Calculated properties

r2SCAN+rVV10 gives ordered InTe<sub>0.5</sub>Se<sub>0.5</sub> in P-6m2 a rigidity modulus of 14 GPa and a Young's modulus (Y) of 36 GPa. r2SCAN meta-GGA gives DyNiSn in Pnma a rigidity modulus of 46 GPa and a Young's modulus (Y) of 120 GPa. r2SCAN meta-GGA predicts that a (210) slab of zinc-blende Sn<sub>0.5</sub>Ge<sub>0.5</sub> has a surface energy of 0.87 J m-2. r2SCAN meta-GGA predicts that a (100) slab of TaNb<sub>8</sub> in I4/mmm has a workfunction of 3.56 eV. r2SCAN meta-GGA gives AgHg<sub>2</sub>GaTe<sub>4</sub> in I-42m a r2SCAN electronic dielectric constant of 13.02. r2SCAN meta-GGA gives Lu<sub>15</sub>ScZr<sub>16</sub>O<sub>56</sub> in C2 a formation energy per atom of -3.67 eV/atom. HSE06 hybrid DFT predicts that CaZn<sub>2</sub>F<sub>6</sub> in Pbcn has a calculated smallest direct gap of 7.00 eV. r2SCAN meta-GGA predicts that the (112) surface of LuAu2 in I4/mmm has a surface energy of 1.32 J m-2. r2SCAN meta-GGA gives the (010) surface of Li4PdSn in Cmcm a surface energy of 0.69 J m-2. r2SCANh gives LuAg<sub>16</sub>B<sub>15</sub>Se<sub>32</sub> in I-4 a net magnetic moment μ of 0.00 μB per atom. r2SCAN meta-GGA predicts that HfZr<sub>2</sub>N<sub>4</sub> in Cmcm has a rigidity modulus of 119 GPa and a Young's modulus (Y) of 305 GPa. HSE06 hybrid DFT gives ClErO3Ra2 in P4/nmm (remark: 4f levels left out) a calculated band-gap energy of 4.89 eV. RPBE predicts that a (110) slab of Pd<sub>5</sub>Sn in Cmme has a surface energy of 0.97 J m-2. r2SCANh gives CaPd2Si2 in I4/mmm a cell volume per atom of 17.3 Å³/atom. r2SCAN+rVV10 gives ordered LiGaTe<sub>0.5</sub>S<sub>1.5</sub> in C2 a cell volume per atom of 21.8 Å³/atom. r2SCAN meta-GGA predicts that the (0001) surface of hcp Cd in P63/mmc has a r²SCAN ΔE<sub>ads</sub>(H) of 0.86 eV, a CO adsorption energy (r2SCAN) of -0.02 eV and an E<sub>ads</sub>(H) − E<sub>ads</sub>(CO) (r²SCAN) of 0.88 eV. r2SCAN meta-GGA gives MnSc<sub>16</sub>Ge<sub>15</sub>O<sub>56</sub> in R-3m a formation energy per atom of -2.78 eV/atom. r2SCAN+U predicts that Mg2Mo3O8 in P63mc has an incompressibility of 179 GPa. a search for surface states (r2SCAN+rVV10) predicts that CuCdGaS<sub>3</sub> in Cc (remark: may differ on a face or cut of like energy) has a calculated portion of the bandgap spanned by surface states of 0.00 eV, a calculated intrusion of filled surface bands into the bulk gap of 0.00 eV and a calculated intrusion of empty surface bands into the bulk gap of 0.00 eV. r2SCAN meta-GGA predicts that ZrTaP in Pnma has a cell volume per atom of 16.9 Å³/atom. r2SCAN meta-GGA predicts that a (010) slab of brownmillerite Sr<sub>2</sub>In<sub>2</sub>O<sub>5</sub> in Ima2 (remark: with the H2O and NH3 split) has a cation-site adsorption energy of H<sub>2</sub>O relative to that of NH<sub>3</sub> of -0.74 eV. B3LYP predicts that Ca<sub>7</sub>Zn<sub>24</sub>SnO<sub>32</sub> in P1 (non-spin-polarized) has a theoretical density of 4.75 g/cm³. r2SCAN+rVV10 predicts that a (010) slab of TiMoTc in Cmcm has a workfunction of 4.73 eV. r2SCAN+U predicts that Ba15LaCu8O24 in C2 has a theoretical density of 6.30 g/cm³ and a formation energy ΔE<sub>cp</sub> relative to the most competing phases of 15 meV/atom.